DFT results

| crystal | space group | case | method | remark | result |
|---|---|---|---|---|---|
| α-cristobalite SiO2(101) with 4.9 single silanols per nm² | - | band of the O-H stretch of OH bonded to Zr (the highest in wavenumber of 3 such; one mode per cell) at the reacting site before the step Zr-O-H* + Hf(NMe2)4 → Zr-O-Hf(NMe2)3* + HNMe2 (earlier: ZrCl4 binds at O-H and loses Cl as HCl, then H2O replaces the grafted group's Cl with OH, releasing HCl (three times)), 1.6 nm² cell | r2SCAN+rVV10 | - | average length of the stretching bonds 0.955 Å; Cartesian force constant of the bonded pair projected onto the bond axis 52.9 eV/Å² |
| In-Ga-Zn oxide (amorphous, 1:1:2 metal atomic ratio) | - | O atom (bonded to 4 Zn at 1.95 to 2.03 Å), quenched structure 8, no defects | r²SCAN | such values missed their lab check; a learned potential made the glass | ¹⁷O quadrupolar coupling constant C_Q -1.84 MHz; asymmetry parameter η of the electric field gradient tensor 0.46 |
| wurtzite aluminium nitride | P6$_{3}$mc, hexagonal | platinum interstitial defect (Pt$_{i}$), neutral defects, 1 × 10²⁰ cm⁻³, directionally averaged | PBEsol (partly with r2SCAN force constants) + T-matrix and Boltzmann transport | the same calculation in r2SCAN missed its lab check | lattice thermal conductivity at 300 K with a boundary scattering length of 20 nm 23.3 W/(m K); lattice thermal conductivity at 300 K with a boundary scattering length of 100 nm 41.2 W/(m K); lattice thermal conductivity at 300 K with a boundary scattering length of 1000 nm 54.7 W/(m K) |
| Ge–N hydrolysis step in wet etching of surface-oxidized germanium nitride by pure water (GeF$_{3}$-NHGe(OH)$_{3}$ cluster) | - | 3 additional explicit water molecules, pure water, associative mechanism | ωB97M-V/SMD//B3LYP-D4 | this method missed its lab check | electronic energy of the fourth transition state relative to the separated reactants (Ge-O forms) -92.6 kJ/mol; electronic energy of INT4 (adduct) relative to the separated reactants -134.7 kJ mol⁻¹; ΔE$_{el}$(TS5, Ge–N cleavage) vs. separated reactants -84.3 kJ mol⁻¹; electronic energy of the product complex relative to the isolated reactants -140.6 kJ mol⁻¹ |